Computed values

| crystal | space group | system | functional | density of states within about 0.4 eV of the Fermi level [states/eV per atom] |
|---|---|---|---|---|
| Ti3NbN4 | Cmmm | C_N (next to 1 Nb and 5 Ti), x_C = 25% | PBEsol | 0.362 |